DFT results

According to at 0 K, r2SCAN+rVV10, Al1 Cs1 I7 Sb1 (P3m1) has a largest clamped Pockels coefficient r of 13.20 pm/V, a largest clamped n³r of 112.6 pm/V and a clamped n³r over the permittivity along the field in the best direction of 16.04 pm/V.
At the at 0 K, r2SCAN level, Al1 La1 Pb1 S4 (P2₁) shows a largest clamped Pockels coefficient r of 15.02 pm/V, a clamped n³r in the best direction of 245.9 pm/V and a largest clamped n³r over the permittivity along the field of 6.17 pm/V.
At the at 0 K, r2SCAN level, F2 O3 Sc1 Ta1 (Pc) shows a largest clamped Pockels coefficient r of 30.03 pm/V, a clamped n³r in the best direction of 236.9 pm/V and a largest clamped n³r over the permittivity along the field of 12.13 pm/V.
According to at 0 K, r2SCAN, Ag2WO4 (P1) has a largest clamped Pockels coefficient r of 19.17 pm/V, a clamped n³r in the best direction of 229.1 pm/V and a largest clamped n³r over the permittivity along the field of 12.11 pm/V.